DFT results

(110)-oriented orthorhombic Co1 Ni1 Si1 surface (space group #62), slab thickness = 4.4 Å by r²SCAN => mean NN distance 2.261 Å, distance between the top and bottom atomic planes of the slab 3.573 Å, shortest interatomic distance 2.193 Å
(11-20)-oriented hexagonal C2 Se1 Sn1 V4 surface (space group #187), slab thickness = 7.7 Å by r²SCAN => mean NN distance 2.155 Å, distance between the top and bottom atomic planes of the slab 7.613 Å, shortest interatomic distance 1.929 Å
(110)-oriented cubic Ag1 Pd2 Sn1 surface (space group #225), slab thickness = 9.0 Å by r²SCAN => work function 4.69 eV
trigonal C5 Nb1 Si3 W1 (space group #156), Nb-site vanadium, substituted fraction x = 1/4 by PET-OMat-S (machine-learned potential) => ΔE_sub -0.39 eV
monoclinic Fe1 Ge1 Sc1 Si1 Zr1 (space group #8) by r²SCAN+rVV10 => formation enthalpy -0.71 eV/atom
monoclinic Al5 Hf4 Sn1 W2 (space group #8), closely spaced dopants by HSE06 => D(E) averaged from about 0.4 eV below to about 0.4 eV above EF 0.422 states/eV per atom
Hf3TiVN5 (space group R3m), neutral Hf vacancy (site 2 of 3), 40-atom cell by r²SCAN => D(E) averaged from about 0.4 eV below to about 0.4 eV above EF 0.391 states/eV per atom, electron spin polarization in an energy window around EF 27.18 %, largest on-site spin moment 1.639 μ_B
cubic Ba2 Co1 O6 U1 (space group #225), Co-site In (InCo), substituted fraction x = 1/4 by PBEsol => net spin magnetic moment per cell 8.195 μ_B, largest on-site spin moment 2.296 μ_B